Simulation summary

formula	symmetry	functional	calculated band gap [eV]
LaSi3V	P63/mmc	r2SCAN	0.00